Calculated properties

When an O atom (neighbours Zn at 1.94 Å (which has 4 O), Zn at 1.95 Å (4 O), Zn at 2.06 Å (5 O), In at 2.51 Å (6 O); 3.32 Å from the defect) at an O vacancy (charge 0; the missing O was bonded to 2 In and 2 Zn; nearest metals In at 1.7 Å, Zn at 1.8 Å, In at 2.4 Å, Ga at 3.0 Å and Zn at 3.5 Å) in amorphous InGaZnO$_{4}$ (a-InGaZnO$_{4}$) is calculated with HSE06 ΔSCF on r²SCAN geometries (remark: not checked against measurements; a learned potential made the glass; includes a lasting rearrangement of the glass), the O 1s chemical shift in binding energy, referenced to the average of all O sites in the defect-free film is -0.78 eV. We ran LAK ΔSCF on r²SCAN geometries on an O atom (neighbours Zn at 1.85 Å (which has 4 O), Ga at 1.85 Å (4 O), Ga at 1.88 Å (4 O)) in amorphous In-Ga-Zn oxide (In:Ga:Zn = 1:3:2) (defect-free, quenched sample 4) (remark: not checked against measurements; a learned potential made the glass) and found that its O 1s chemical shift in binding energy, referenced to the average of all O sites in the defect-free film is 0.76 eV. When an O atom (neighbours Ga at 1.85 Å (which has 4 O), Ga at 1.90 Å (3 O), Ga at 1.93 Å (4 O); 2.2 Å from the defect) at an O vacancy (charge 0; the missing O was bonded to 4 Ga; nearest metals Ga at 1.8 Å, Ga at 2.1 Å, Ga at 2.3 Å, Ga at 2.3 Å and Ga at 3.2 Å) in amorphous In-Ga oxide (In:Ga = 1:2) is calculated with r²SCAN ΔSCF (remark: not checked against measurements; a learned potential made the glass), the O 1s chemical shift in binding energy, referenced to the average of all O sites in the defect-free film is 0.58 eV. When an O atom (bonded to 1 Ti at 1.74 Å and 1 Hf at 2.12 Å with an angle of 151°; 1.7 Å from the defect's centre; 1.9 Å into the amorphous HfO2 from the electrode's outer plane) at a Ti vacancy (in the electrode's outer plane) in a stack of amorphous HfO$_{2}$ sandwiched between TiN(001) electrodes with 5.2 additional O atoms/nm² is calculated with PBEsol ΔSCF on r²SCAN geometries (remark: atoms' shifts narrowly missed their lab check; one small model of the interface; the stack has a lower, rebuilt form; atoms move off their sites), the change in the same atom's O 1s binding energy on introducing the defect is -0.09 eV, the initial-state contribution to the O 1s core-level shift relative to the same atom without the defect is -0.21 eV and the screening part of the defect-induced O 1s core-level shift (same atom, with vs. without the defect) is 0.12 eV. When an O atom (bonded to 1 H at 0.96 Å, 1 Zn at 2.14 Å and 2 Hf at 2.15 to 2.76 Å; bonded to the added H; 1.0 Å into the amorphous HfO2 from the interface) at interstitial H (charge +1; 0.2 Å into the amorphous HfO2 from the interface) in a stack of a-HfO$_{2}$/a-In$_{3}$GaZn$_{2}$O$_{8}$ stack is calculated with r²SCAN ΔSCF on HSE06 geometries (remark: atoms' shifts narrowly missed their lab check; one small model of the interface; includes this model's interface dipole), the O 1s core-level shift with respect to the mean binding energy in the interior of a-In$_{3}$GaZn$_{2}$O$_{8}$ without the defect is 1.77 eV. When an O atom (neighbours Ga at 1.91 Å (which has 5 O), In at 2.09 Å (5 O), In at 2.35 Å (6 O), In at 2.40 Å (6 O); 2.88 Å from the defect) at an O vacancy (charge +2; the missing O was bonded to 2 In and 1 Ga; nearest metals In at 2.1 Å, Ga at 2.4 Å, In at 2.8 Å, In at 3.1 Å and In at 3.5 Å) in amorphous indium gallium oxide with an atomic In:Ga ratio of 3:1 is calculated with LAK ΔSCF on r²SCAN geometries (remark: not checked against measurements; a learned potential made the glass; includes a lasting rearrangement of the glass; without the cell's charged background, about 0.2 eV higher per unit of positive charge), the O 1s chemical shift in binding energy, referenced to the average of all O sites in the defect-free film is 0.12 eV. When an O atom (in C9H17HfN2O3; bonded to 2 O) of the adsorbed product of the step O-Hf(C5H5)(NMe2)2* + O3 → O-Hf(C5H5)(NMe2)(NMeCH2-OOOH)* (earlier: HfCp(NMe2)3 binds at O-H and loses NMe2 as HNMe2) on α-cristobalite SiO$_{2}$(101) slab with single (Q3) silanols at a coverage of 4.9 nm⁻² (coverage 0.61 per nm²) is calculated with r²SCAN ΔSCF on r²SCAN+rVV10 geometries (remark: not checked against measurements; the product may have lower forms; less sure, as electrons probably drifted into a level that the hole pulls down), the core-level O 1s binding-energy shift (relative to O bonded to 2 O in gaseous O3) is -6.60 eV and the final-state (screening) part of the O 1s shift (relative to O bonded to 2 O in gaseous O3) is -2.19 eV. We ran RPBE ΔSCF on r²SCAN+rVV10 geometries on an O atom (bonded to O, and to Ru of the surface) of intact adsorbed O2 on Ru(0001) surface with a monolayer of hydrogen adsorbed at fcc hollow sites (coverage 0.99 per nm²) (remark: not checked against measurements; at best metastable, as a reacted form is lower; a bond of the surface opens) and found that its O 1s binding energy shift relative to O bonded to 2 H in gas-phase H$_{2}$O, with the work function of the adsorbate-free surface added is -4.59 eV. When an O atom (in C2H7OSi; bonded to H and Si, and to Hf of the surface) of the adsorbed product of the step O-SiMe2(NMe2)* + H2O → O-SiMe2(OH)* + HNMe2 (earlier: SiMe2(NMe2)2 binds at O-H and loses NMe2 as HNMe2) on hydroxylated monoclinic HfO$_{2}$($\bar{1}$11) surface (2.3 terminal OH/nm², 2.3 bridging OH/nm²) (coverage 0.76 per nm²) is calculated with r²SCAN ΔSCF on r²SCAN+rVV10 geometries (remark: not checked against measurements; the product may have lower forms), the ΔBE(O 1s) vs. gas-phase H$_{2}$O (reference O bonded to 2 H) is -1.63 eV, the O 1s initial-state shift vs. O bound to 2 H in H$_{2}$O(g) is 1.29 eV and the O 1s BE shift due to final-state effects, referenced to O with 2 bonded H neighbors in H$_{2}$O vapor is -2.92 eV. When an O atom (bonded to 3 Al at 1.76 to 1.92 Å; 2.5 Å from the defect's centre; 3.7 Å into the amorphous Al2O3 from the interface) at interstitial H (charge -1; 5.4 Å into the amorphous Al2O3 from the interface) in a stack of a-Al$_{2}$O$_{3}$/a-SiO$_{2}$ stack is calculated with HSE06 ΔSCF (remark: atoms' shifts narrowly missed their lab check; one small model of the interface; includes a wider rearrangement of the stack; atoms move off their sites), the O 1s core-level shift with respect to the mean binding energy in the interior of a-Al$_{2}$O$_{3}$ without the defect is -0.85 eV. When an O atom (neighbours Ga at 1.81 Å (which has 4 O), Ga at 1.84 Å (4 O), In at 2.20 Å (6 O); 2.38 Å from the defect) at interstitial H (charge -1; as H on metal; nearest metals In at 1.7 Å, Ga at 2.5 Å, Ga at 2.6 Å, Ga at 3.3 Å and Ga at 3.3 Å) in non-crystalline In–Ga–Zn oxide with [In]:[Ga]:[Zn] = 2:2:1 is calculated with LAK ΔSCF on r²SCAN geometries (remark: not checked against measurements; a learned potential made the glass; the structure isn't a minimum in HSE06; usually not the lowest form at this charge; without the cell's charged background, about 0.2 eV higher per unit of positive charge), the O 1s chemical shift in binding energy, referenced to the average of all O sites in the defect-free film is -0.03 eV. When an O atom (bonded to 2 Si at 1.65 to 1.66 Å with an angle of 148°; 1.7 Å from the defect's centre; 0.1 Å into the Si0.75Ge0.25 from the Si0.75Ge0.25/SiO2 interface at the channel's upper face) at a Si dangling bond (backed by one Ge, one O and one Si) (charge 0; spin moment 1 μB; 0.6 Å into the Si0.75Ge0.25 from the Si0.75Ge0.25/SiO2 interface at the channel's upper face) in a stack of HfO2/SiO2 on Si0.75Ge0.25(001) strained to Si is calculated with HSE06 ΔSCF (remark: atoms' shifts narrowly missed their lab check; one small model of the interface; the alloy is an ordered stand-in; the mean of any spin-split line), the change in the same atom's O 1s binding energy on introducing the defect is -0.15 eV. When an O atom (neighbours Zn at 1.83 Å (which has 3 O), In at 2.09 Å (5 O), In at 2.11 Å (6 O); 2.98 Å from the defect) at an O vacancy (charge +2; the missing O was bonded to 2 In and 2 Zn; nearest metals Zn at 1.9 Å, In at 2.2 Å, In at 2.3 Å, Zn at 2.5 Å and In at 3.6 Å) in non-crystalline In–Ga–Zn oxide with [In]:[Ga]:[Zn] = 3:1:2 is calculated with HSE06 ΔSCF on r²SCAN geometries (remark: not checked against measurements; a learned potential made the glass; without the cell's charged background, about 0.2 eV higher per unit of positive charge), the O 1s chemical shift in binding energy, referenced to the average of all O sites in the defect-free film is 0.15 eV. We ran r²SCAN ΔSCF on HSE06 geometries on an O atom (bonded to 2 Si at 1.59 to 1.77 Å with an angle of 157°; 3.6 Å from the defect's centre; 1.9 Å into the amorphous SiO2 from the interface) at an O dangling bond (backed by one Si) (charge -1; 2.6 Å into the amorphous SiO2 from the interface) in a stack of SiO2 on Si(001) (model 2) (remark: atoms' shifts narrowly missed their lab check; one small model of the interface) and found that its change in the same atom's O 1s binding energy on introducing the defect is -2.14 eV. When an O atom (of a hydroxyl; neighbours Zn at 2.06 Å (which has 4 O), In at 2.21 Å (5 O), In at 2.37 Å (5 O); H at 0.990 Å; 0.99 Å from the defect) at interstitial H (charge -1; as a hydroxyl; nearest metals Zn at 2.3 Å, Zn at 2.4 Å, Ga at 2.5 Å, In at 2.7 Å and In at 3.0 Å) in non-crystalline In–Ga–Zn oxide with [In]:[Ga]:[Zn] = 1:2:1 is calculated with HSE06 ΔSCF on r²SCAN geometries (remark: a learned potential made the glass; metals trap two of the electrons, and in HSE06 such forms are almost never as stable as charge +1; without the cell's charged background, about 0.2 eV higher per unit of positive charge), the O 1s chemical shift in binding energy, referenced to the average of all O sites in the defect-free film is 0.59 eV. We ran HSE06 ΔSCF on r²SCAN geometries on an O atom (of a hydroxyl; neighbours Ga at 1.95 Å (which has 4 O), Zn at 1.96 Å (4 O), In at 2.43 Å (5 O); H at 1.082 Å; 1.08 Å from the defect) at interstitial H (charge -1; as a hydroxyl; nearest metals Zn at 2.4 Å, Ga at 2.5 Å, In at 2.6 Å, In at 2.7 Å and In at 2.8 Å) in amorphous In-Ga-Zn oxide (In:Ga:Zn = 5:1:3) (remark: a learned potential made the glass; metals trap two of the electrons, and in HSE06 such forms are almost never as stable as charge +1; without the cell's charged background, about 0.2 eV higher per unit of positive charge) and found that its O 1s chemical shift in binding energy, referenced to the average of all O sites in the defect-free film is 1.21 eV. We ran HSE06 ΔSCF on r²SCAN geometries on an O atom (neighbours Ga at 1.88 Å (which has 5 O), Ga at 1.88 Å (4 O), Ga at 1.97 Å (5 O)) in amorphous gallium zinc oxide with an atomic Ga:Zn ratio of 5:1 (defect-free, quenched sample 1) (remark: not checked against measurements; a learned potential made the glass) and found that its O 1s chemical shift in binding energy, referenced to the average of all O sites in the defect-free film is 0.30 eV. When an O atom (neighbours Zn at 1.92 Å (which has 4 O), Zn at 2.02 Å (4 O), Zn at 2.07 Å (4 O), In at 2.16 Å (5 O)) in amorphous indium zinc oxide with an atomic In:Zn ratio of 1:1 (defect-free, quenched sample 1) is calculated with LAK ΔSCF on r²SCAN geometries (remark: not checked against measurements; a learned potential made the glass), the O 1s chemical shift in binding energy, referenced to the average of all O sites in the defect-free film is 0.40 eV. When an O atom (bonded to H, and to Ti of the surface) of intact adsorbed OH on clean C54 TiSi$_{2}$(001) surface (coverage 0.64 per nm²) is calculated with PBEsol ΔSCF on r²SCAN+rVV10 geometries (remark: not checked against measurements; the thin slab distorts; the surface is metastable, as it has a lower form), the O 1s binding energy shift relative to O bonded to 2 H in gas-phase H$_{2}$O, with the work function of the adsorbate-free surface added is -5.03 eV. When an O atom (neighbours Ga at 1.81 Å (which has 4 O), Ga at 1.85 Å (4 O), Zn at 1.93 Å (4 O)) in amorphous Ga-Zn oxide (Ga:Zn = 2:1) (defect-free, quenched sample 1) is calculated with LAK ΔSCF on r²SCAN geometries (remark: not checked against measurements; a learned potential made the glass), the O 1s chemical shift in binding energy, referenced to the average of all O sites in the defect-free film is 0.23 eV. When an O atom (neighbours In at 2.15 Å (which has 6 O), In at 2.19 Å (6 O), In at 2.36 Å (6 O), Zn at 2.39 Å (5 O)) in non-crystalline In–Ga–Zn oxide with [In]:[Ga]:[Zn] = 1:1:4 (defect-free, quenched sample 4) is calculated with r²SCAN ΔSCF (remark: not checked against measurements; a learned potential made the glass), the O 1s chemical shift in binding energy, referenced to the average of all O sites in the defect-free film is -0.20 eV. When N on O's site next to N on O's site in beta-Ga2O3 (C2/m) (charge +2, on the O site with 3 Ga at 1.84 to 1.94 Å, atom: O with 4 Ga at 1.91 to 2.07 Å, 3.2 Å from the defect) is calculated with r²SCAN ΔSCF (remark: such values missed their lab check), the O 1s binding energy shift with respect to the corresponding site in the pristine bulk is 0.88 eV, the O 1s binding energy minus its site-averaged value in the defect-free lattice is 0.98 eV, the initial-state contribution to the O 1s core-level shift relative to the same site in the perfect crystal is 1.00 eV and the core-hole screening component of the oxygen 1s XPS chemical shift vs. the same crystallographic site in the defect-free crystal is -0.12 eV. When an O atom (bonded to 2 Al at 1.70 to 1.73 Å with an angle of 130°; 1.9 Å into the amorphous Al2O3 from the interface) in a stack of amorphous Al2O3 on monolayer MoS2 is calculated with PBEsol ΔSCF on HSE06+D3(BJ) geometries (remark: atoms' shifts narrowly missed their lab check; one small model of the interface), the O 1s CLS vs. mean BE inside a-Al$_{2}$O$_{3}$ is -1.13 eV, the O 1s BE shift due to initial-state effects, relative to the average BE inside the a-Al$_{2}$O$_{3}$ layer is -0.97 eV and the final-state part of the O 1s CLS (vs. a-Al$_{2}$O$_{3}$ interior mean) is -0.16 eV. When an O atom (bonded to 2 Si at 1.64 Å with an angle of 131°; 3.1 Å from the defect's centre; 0.9 Å into the amorphous SiO2 from the interface at the Si face (0001) of 4H-SiC) at a regular C-C bond with added H (charge 0; spin moment 1 μB; 1.0 Å into the 4H-SiC from the interface at the Si face (0001) of 4H-SiC) in a stack of 4H-SiC/SiO$_{2}$ heterostructure formed on the polar faces (model no. 4) is calculated with r²SCAN ΔSCF on HSE06 geometries (remark: atoms' shifts narrowly missed their lab check; one small model of the interface; the mean of any spin-split line; the passivant doesn't stay bonded at the defect; the named bond stays whole, and another breaks), the O 1s core-level shift with respect to the mean binding energy in the interior of a-SiO$_{2}$ without the defect is -0.81 eV.